Calculated properties

According to ωB97M-V//ωB97X-D3(BJ), the gas-phase dissociative ionization e⁻ + ZrOCl → ZrO + Cl⁺ + 2 e⁻ (remark: not checked against measurements; a ground state's spin is unsure; spin-contaminated) has a reaction threshold energy from thermochemistry at 0 K of 17.80 eV.
At the harmonic transition-state theory on rev-vdW-DF2 level, Al(CH3)F2(a) → AlF2(a) + CH3(a), IrAl(110), Al/Ir termination (remark: this method missed its lab check on barriers; an earlier saddle may be higher; only an estimate, as no saddle converged) shows a log10 k_fwd (s⁻¹) at 200 °C of 10.5, a log10 k_fwd (s⁻¹) at 300 °C of 10.8, a log10 k_fwd (s⁻¹) at 400 °C of 11.1, a log10 of the backward rate constant in site⁻¹ s⁻¹ at 300 °C and unit coverages of 9.3 and a base-10 logarithm of the reactive sticking coefficient at 300 °C of 0.0.
According to HSEsol, Li_Mg in magnesium oxide (MgO) (in its lowest form at each charge) (remark: the supercell may bias an open shell's anisotropy; not checked against measurements) has a P_min (q = 0), lowest principal value of the elastic dipole tensor Pij (P > 0 for expansion) of -0.2 eV, a second-largest principal component of the elastic dipole tensor for charge state 0 (positive if the defect expands the lattice) of -0.2 eV and an elastic dipole tensor, max. principal value (q = 0, > 0 for expansion) of 0.5 eV.
At the CCSD(T)//PBE0-D3(BJ) level, the gas-phase reaction [GaCl2(NMe2)]2 → 2 GaCl2(NMe2) (remark: not checked against measurements) shows a dissociation enthalpy at 298 K of 247.0 kJ/mol.
At the rev-vdW-DF2 level, MoCl(ads) on B-precovered Mo(110) with an B areal density of 23.2 × 10^14 cm⁻² (1.12 nm² cell) (remark: this method missed its lab check on clean surfaces) shows a ΔEf (vs. Mo(s), HCl(g), H2(g)) of -2.99 eV and a ΔE_ads relative to the clean surface (positive = weaker adsorption) of -2.26 eV.
According to RPBE ΔSCF on r²SCAN+rVV10 geometries, a surface Ru atom (bonded to O and 9 Ru, and to Cl of the adsorbate; 1.1 Å below the adsorbate-free surface's top heavy atom; one of 3 alike) beside the adsorbed product of the step TiCl4 → TiCl3* + Cl* on Ru(0001)-p(2×2)-O (θ = 1/4, hcp sites) (coverage 0.99 per nm²) (remark: its lab check passed, but had no case like this; the product may have lower forms) has a binding energy of the Ru 3d5/2 photoemission line (zero at the Fermi level, calibrated using one measured line) of 280.19 eV and a Ru 3d5/2 CLS relative to the substrate component of 0.20 eV.
According to HSE06 on r²SCAN geometries, an O atom (neighbours Zn at 2.03 Å (which has 5 O), In at 2.13 Å (5 O), In at 2.17 Å (5 O), In at 2.19 Å (4 O); 2.76 Å from the defect) at an O vacancy (charge +1; the missing O was bonded to 3 In and 1 Ga; nearest metals In at 1.9 Å, In at 2.3 Å, In at 2.5 Å, Ga at 2.8 Å and In at 3.8 Å) in amorphous In-Ga-Zn oxide (In:Ga:Zn = 3:2:1) (remark: a learned potential made the glass; it may ionize in a larger cell; this form is never the stable one in HSE06) has a site-projected s spin magnetisation (PAW sphere) of 0.013 electrons and a p-orbital spin population in the atom's PAW sphere of 0.068 electrons.
According to r2SCAN, Nb (bcc) sigma-5 (310)[001] symmetric tilt boundary containing Co (most stable interstitial site, one solute atom per 0.86 nm²) (remark: this method missed its lab check; the two sides sheared, so it depends on the coverage) has an energy of the segregated solute minus that of the solute on a substitutional site in bulk Nb of -0.89 eV.
According to DD-r²SCAN, Si_N in β-silicon nitride (on the N site with 3 Si neighbours at a mean 1.73 Å, net spin 0 μB at charge +1 and 1 μB at charge 0) (remark: one charge is never the lowest (negative U)) has a (+/0) thermodynamic transition level above the valence band edge of 4.15 eV and a (+/0) thermodynamic transition level below the conduction band edge of 2.80 eV.
According to B3LYP-D4/C-PCM, the second transition state in the aqueous cleavage of the Si-C bond of Si(CH2SiH3)(OH)2-CH2SiH3 (a cluster model of SiC or SiCO) by OH⁻ (3 further explicit waters, etchant at 1 mol/L, associative path; at this point: Si-C breaks and H transfer) has a length of the Si–C bond to the leaving group of 2.734 Å and a magnitude of the imaginary frequency ν‡ of 221 cm⁻¹.
According to CCSD(T)//ωB97X-D3(BJ), the gas-phase dissociative ionization e⁻ + AlBr3(NHMe2) → AlBr3⁺ + HNMe2 + 2 e⁻ (remark: not checked against measurements) has a reaction threshold energy from thermochemistry at 0 K of 12.41 eV.
At the PBE0-D3(BJ)/SMD//B3LYP-D4 level, Si-H oxidation of Si(OH)F2-H by H2O2(aq) (3 further explicit waters, etchant at 1 mol/L, multistep oxidation) (remark: this method missed its lab check) shows a free energy of the pre-reaction complex with respect to the isolated reactants at 25 °C of 18.9 kJ/mol, a Gibbs energy of the addition intermediate at 25 °C measured from the isolated reactants of 38.1 kJ/mol, a ΔG(TS2) vs. separated reactants (O–H formation, Si–H and O–O scission, H transfer, 25 °C) of 79.9 kJ/mol and a relative Gibbs energy of the post-reaction complex (25 °C, separated reactants as zero) of -437.4 kJ/mol.
At the r²SCAN+rVV10 with HSE06 band edges level, Ti_i in indium antimonide (InSb) (with the pure elements as reservoirs) (remark: an unsure finite-size correction; a lower state may be missing; not checked against measurements) shows a defect formation energy E^f for a mid-gap Fermi level of 0.93 eV and a stable charge state q at midgap EF of 2 e.
At the PBE0-D3(BJ)/SMD//B3LYP-D4 with 12 explicit outer waters level, the aqueous equilibrium [NbO(O2)(OH)(H2O)3] ⇌ [NbO(O2)(OH)2(H2O)2]⁻ + H⁺ (ligand, in any protonation state: peroxide) (remark: the same calculation in ωB97M-V/SMD missed its lab check; the method's mean absolute error on like measurements is 2.2 log units) shows an ionisation constant pKa at 25 °C of 5.3.
At the r2SCAN level, wurtzite ZnO with Al on 8.33% of the cation sites and compensating vacancies on 4.17% of the cation sites (stress-free, one quasi-random Zn42Al4O48 cell) (remark: not checked against measurements) shows a longitudinal bulk acoustic wave velocity along the c axis, open circuit of 6.36 km s⁻¹.
According to r²SCAN on HSE06 geometries, Cu on Si's site in alpha-quartz SiO2 [P3221] (charge 0, spin 3/2, about C2 symmetry, nucleus: O with 1 Si at 1.63 Å and 1 Cu at 1.79 Å, 1.79 Å from the atom with the most spin, mean of 2 alike) has a ¹⁷O quadrupolar coupling constant CQ of -5.95 MHz and a net spin within the atom's Voronoi cell of 0.409 electrons.
At the RPBE//PBE0-D3(BJ) level, the gas-phase reaction Ni(acac)2 → Ni(acac)(CH3) + CH3C(O)CHCO (acac: acetylacetonate) (remark: the same calculation in ωB97M-V missed its lab check on main-group barriers; the saddle lies below the separated products; a ground state's spin is unsure; a bond opens before this saddle, over an unknown barrier; the products need a change of spin) shows an enthalpy barrier at 298 K for one step of 169.8 kJ/mol.
At the r2SCAN level, Ag on Ga's site in wurtzite GaN [P63mc] shows a closest silver–nitrogen distance, charge state -2 of 2.20 Å and an off-center displacement of Ag (charge state -2) of 0.15 Å.
At the HSE06 level, B_C–H_i in beta-silicon carbide (in its lowest form at each charge) (remark: not checked against measurements) shows a variation in defect formation energy with Fermi level at the top of the valence band, charge state +1, isotropic volume change of -1.5% of 133 meV and a variation in defect formation energy with Fermi level at the top of the valence band, charge state +1, isotropic volume change of +1.5% of -131 meV.
According to HSE06-D3(BJ)//r²SCAN+rVV10, the reaction MoOF4 → MoOF3* + F* at a full inhibitor layer of (dimethylamino)trimethylsilane (bound by SiMe3(NMe2) + H* → SiC3H9* + C2H7N; 2.7 per nm²) on amorphous Al2O3 with 7.2 OH per nm² (1.11 nm² cell) (remark: not checked against measurements; from a constrained structure, not a true saddle; one patch of a glass that a learned potential made; the slab has a lower form) has a transition-state energy relative to the separated reactants of 0.35 eV, a transition-state energy relative to the adsorbed state of 1.06 eV and a transition-state destabilization by the inhibitor (positive if raised), inhibited minus uninhibited surface at their respective best sites of 0.96 eV.
At the r2SCAN level, the (30-35) twin boundary in WC-type TaN (remark: not checked against measurements; a lower structure may exist) shows a grain boundary energy per unit area of 2.2 J/m2 and a ΔV/A of 0.37 Å.
At the PBEsol level, HfO2 in the polar orthorhombic Pca2_1 phase ((101) film at 0% biaxial strain, lowest unconstrained path found for polarization reversal in 32 formula units) (remark: not checked against measurements) shows a polarization switching barrier of 60.0 meV per formula unit.
At the HSE06 on r²SCAN geometries level, an O atom (bonded to 2 In and 1 Ga; 3.56 Å from the defect) at interstitial H (charge -1; as a hydroxyl; nearest metals Zn at 2.5 Å, In at 2.7 Å, Ga at 2.8 Å, In at 2.8 Å and In at 3.0 Å) in amorphous phase of In-Ga-Zn-O with 1:3:2 cation stoichiometry (remark: such values missed their lab check; a learned potential made the glass; metals trap two of the electrons, and in HSE06 such forms are almost never as stable as charge +1; includes a lasting rearrangement of the glass) shows a ¹⁷O quadrupole coupling constant (C_Q) of 6.08 MHz.
According to B3LYP-D4/C-PCM, the first intermediate in the aqueous cleavage of the B-O bond of B(OH)F-OSi(OH)3 (a cluster model of borosilicate glass) by HF with H3O⁺ (3 further explicit waters, etchant at 1 mol/L, its parts already together, associative path; at this point: adduct) has a length of the B–O bond to the leaving group of 1.435 Å.
At the LAK + Landauer transport level, interstitial O at the asymmetric 52.2° grain boundary (3 -4 0)/(2 -11 10) (Σ75) in CsCl-type RuAl (site ranked 41 of 127 from the most stable by a learned potential, 0.75 solute atoms per nm²) (remark: the same calculation in r2SCAN missed its lab check on pure metals' clean boundaries) shows an increase in resistance-area product over the clean boundary of 0.144 fΩ m², a specific resistance of 1.56 fΩ m², a mean reflection coefficient for electrons arriving from the (3 -4 0) grain of 67.8 %, a mean reflection coefficient for electrons arriving from the (2 -11 10) grain of 68.0 % and a G/A (Landauer) of 0.4358 ×10¹⁵ S/m².
According to r²SCAN+rVV10, the reaction Si-O + HCl → Si-Cl + H-O of one molecule with one Si-O bond in SiO2 glass with six Si atoms per OH group (represented by Si36O75H6) (at one 1.59 Å bond picked as typical, with the attacked Si bonded to 4 O, and the leaving O to 2 Si at an angle of 172° to the bond) (remark: the glass is a bond-switching model) has a ZPE correction to the energy of the reactant complex (relative to the isolated molecule and pristine glass) of 0.07 eV.
At the r2SCAN level, a freestanding [2-1-10]-oriented nanowire, 0.95 nm in diameter, of molybdenum phosphide (MoP) [P-6m2, no. 187] (16 atoms per repeat, as Mo8P8) shows a broken-bond fraction of the ideal bulk-truncated structure (bulk bonds ≤ 2.94 Å) of 25 % and a proportion of under-coordinated atoms in the unrelaxed, as-cut geometry of 62 %.
At the rev-vdW-DF2 level, the bond-breaking step that turns adsorbed C2H4 into adsorbed CH2CH plus hydrogen adatom on N/Ti-terminated TiN(100) shows a stretched C-H bond length in the TS geometry (bond breaking) of 1.53 Å, a modulus of the imaginary harmonic frequency of the transition structure on a rigid slab of 1049 cm⁻¹, a net adsorbate charge at the transition state from Bader analysis of -0.18 e and a ZPE(TS) − ZPE(reactant state) of -0.15 eV.
At the r2SCAN level, Cr_In in bixbyite indium oxide [Ia-3, no. 206] (on the In site with 6 O neighbours at a mean 2.18 Å, net spin 2 μB at charge +1 and 3 μB at charge 0, in a metastable form at charge +1) (remark: such values missed their lab check) shows an effective vibrational quantum ħΩ at charge +1 along the generalized coordinate Q between charge states +1 and 0 of 49 meV, a relaxation energy in charge state 0, from the equilibrium geometry of charge state +1 of 0.78 eV, a Huang–Rhys factor S for relaxation in charge state 0 from the geometry of charge state +1 of 15 and an effective vibrational quantum ħΩ at charge 0 along the generalized coordinate Q between charge states +1 and 0 of 48 meV.
At the r²SCAN-D4//PBE0-D3(BJ) level, the gas-phase reaction Co(Me-amd)2 → Co(Me-amd)(CH3) + CH3NCNCH3 (Me-amd: N,N'-dimethylacetamidinate) (remark: the same calculation in ωB97M-V missed its lab check on main-group barriers; the saddle lies below the separated products; a ground state's spin is unsure; a bond opens before this saddle, over an unknown barrier) shows an enthalpy barrier at 298 K for one step of 212.6 kJ/mol.
According to HSE06, B on Si's site next to interstitial H in Si2N2O [Cmc21] (charge -1, spin 1/2, about C1 symmetry, nucleus: H with 2 O at 2.29 to 2.49 Å and 2 N at 2.59 to 2.63 Å, part of the defect and with the most spin) (remark: this charge is never the stable one) has a ¹H Fermi contact coupling of 1414 MHz, an axial component b of the ¹H hyperfine tensor (with A∥ = a + 2b) of -1.66 MHz, a net spin within the atom's Voronoi cell of 0.855 electrons and a l = 0 projected spin population in the atom's PAW sphere of 0.378 electrons.
At the PBE0-D3(BJ)//ωB97X-D3(BJ) level, the gas-phase dissociative ionization e⁻ + Hf(EtCp)(NMe2)3 → Hf(NMe2)3⁺ + EtCp + 2 e⁻ (remark: not checked against measurements) shows a reaction threshold energy from thermochemistry at 0 K of 9.42 eV.